{"formula": "amorphous indium gallium zinc oxide with an atomic ratio of In:Ga:Zn = 1:4:1", "case": "H atom (of a hydroxyl; nearest O at 0.968 and 2.43 Å; its O has Ga at 1.94 Å (which has 5 O), In at 2.36 Å (6 O)) at interstitial H (charge -1; as a hydroxyl; nearest metals Ga at 2.4 Å, Ga at 2.7 Å, In at 2.8 Å, In at 3.0 Å and Ga at 3.1 Å)", "xc": "HSE06 on r²SCAN geometries", "remark": "such values missed their lab check, which had only other elements; a learned potential made the glass; metals trap two of the electrons, and in HSE06 such forms are almost never as stable as charge +1", "quadrupole coupling C_Q of ²H [MHz]": 0.296, "field-gradient asymmetry η": 0.07}
{"formula": "amorphous In-Zn oxide (In:Zn = 2:1)", "case": "H atom (of a hydroxyl; nearest O at 1.023 and 1.52 Å; its O has Zn at 2.12 Å (which has 4 O), In at 2.13 Å (5 O), In at 2.25 Å (6 O)) at interstitial H (charge +1; as a hydroxyl; nearest metals In at 2.6 Å, In at 2.7 Å, In at 2.7 Å, Zn at 2.8 Å and In at 2.9 Å)", "xc": "r2SCAN meta-GGA", "remark": "such values missed their lab check, which had only other elements; a learned potential made the glass; includes a lasting rearrangement of the glass", "quadrupole coupling C_Q of ²H [MHz]": 0.143, "field-gradient asymmetry η": 0.02}
{"formula": "amorphous In-Zn oxide (In:Zn = 5:1)", "case": "H atom (of a hydroxyl; nearest O at 0.974 and 1.77 Å; its O has Zn at 1.97 Å (which has 5 O), In at 2.18 Å (5 O)) at interstitial H (charge -1; as a hydroxyl; nearest metals Zn at 2.5 Å, In at 2.6 Å, In at 2.6 Å, In at 2.7 Å and In at 3.1 Å)", "xc": "LAK on r²SCAN geometries", "remark": "such values missed their lab check, which had only other elements; a learned potential made the glass; it may ionize in a larger cell; metals trap two of the electrons, and in HSE06 such forms are almost never as stable as charge +1; includes a lasting rearrangement of the glass", "quadrupole coupling C_Q of ²H [MHz]": 0.255, "field-gradient asymmetry η": 0.11}
{"formula": "amorphous indium gallium zinc oxide with an atomic ratio of In:Ga:Zn = 1:1:4", "case": "H atom (neighbours Zn at 1.63 Å (which has 3 O), Ga at 1.74 Å (4 O); nearest O at 2.32 and 2.47 Å) at an O vacancy holding one H (charge -1; as H on metal; the missing O was bonded to 2 Ga and 2 Zn; nearest metals Zn at 1.3 Å, Ga at 1.9 Å, Ga at 2.4 Å, Zn at 2.5 Å and Zn at 2.9 Å)", "xc": "HSE06 on r²SCAN geometries", "remark": "such values missed their lab check, which had only other elements; a learned potential made the glass; metals trap two of the electrons, and in HSE06 such forms are almost never as stable as charge +1", "quadrupole coupling C_Q of ²H [MHz]": 0.066, "field-gradient asymmetry η": 0.32}